Calculated properties

With r2SCAN+D3(BJ), we obtain for InAlTe2 [P-6m2] an electron band mass of 0.37 m₀.

Calculations on GeCSi<sub>4</sub> [C222<sub>1</sub>, no. 20] with PBE yield a harmonic mean of the directional hole effective masses of 0.366 m₀.

With LDA (VWN), we obtain for hcp elemental lead (0001) (14.6 Å thick film) a DOS within ~0.2 eV of E<sub>F</sub> of 0.674 states/eV per atom.

Calculations on InAl<sub>4</sub>P<sub>3</sub>As<sub>2</sub> [Cm, no. 8] with PBE yield a calculated largest energy gap near the Fermi level of 1.338 eV and a calculated gap between the highest occupied and lowest unoccupied levels of 1.338 eV.

Calculations on a neutral Pt-on-Te antisite in PtTe [R-3m] (28-atom cell) with PBEsol yield an average nearest-neighbor outward relaxation at the defect site of -0.240 angstrom and a maximum atomic displacement in the host lattice of 0.258 angstrom.

Experiment gives bulk Co (A1, Fm-3m) a band gap of 0 eV (metallic, no gap). With LDA, we obtain for fcc cobalt metal (1 1 1) (18.3 Å thick film) a calculated bandgap of 0.00 eV.

With PBEsol, we obtain for a neutral missing Zn atom (site 4 of 6) in Zn<sub>6</sub>S<sub>4</sub>SeTe [P3m1, no. 156] (simulation box of 36 atoms) (remark: doubtful) a net spin magnetisation per cell of 0.105 μ_B and a maximum spin magnetic moment on a single atom of 0.015 μ_B.

With PBE+D4, we obtain for a neutral missing N atom (site 4 of 8) in C<sub>3</sub>Si<sub>3</sub>N<sub>8</sub> [Pm, no. 6] (42-atom cell, μ<sub>i</sub> = μ<sub>i</sub>(pure element)) (remark: doubtful: it includes the strain energy of another functional's geometry) a formation energy of 2.18 eV.